Calculated properties

r²SCAN gives Cu4 La7 O24 Sn4 Sr1 (Pm) a mass of O₂ liberated in step 1 per unit mass of starting material of 0.4 %. r²SCAN predicts that Ba3Ru2O7 (I4/mmm) has a mass of O₂ liberated in step 1 per unit mass of starting material of 2.2 %.